DFT (r2SCAN) run on Sn5PbTe6 (space group P-31m) finished: E_form = -0.24 eV per atom
vdW-DF-C09 run on ScIrRh6 (space group Fm-3m) (remark: doubtful: it includes the strain energy of another functional's geometry) finished: E_form = -0.39 eV per atom
r2SCAN+D3(BJ)-ATM run on La2IrRh (space group Fm-3m) finished: E_form = -0.67 eV per atom
AM05 run on orthorhombic TiS₂ (space group Pca2₁) finished: E_form = -1.09 eV per atom; vs expt.: TiS2 (P-3m1): formation enthalpy = -400.8 kJ/mol (298.15 K)
hybrid DFT (HSE06) run on tetragonal W₂RhAg (space group I4/mmm) finished: E_form = 0.48 eV per atom
r2SCAN+D3(BJ) run on Sc4OSe3 (space group Cmmm) finished: E_form = -2.05 eV per atom
DFT (r2SCAN) run on monoclinic Ga₂Al₃S₈ (space group C2/m) finished: E_form = -0.97 eV per atom
MACE-MPA-0 (machine-learned potential) run on cubic Pt₇Cu (space group Fm-3m) finished: E_form = -0.07 eV per atom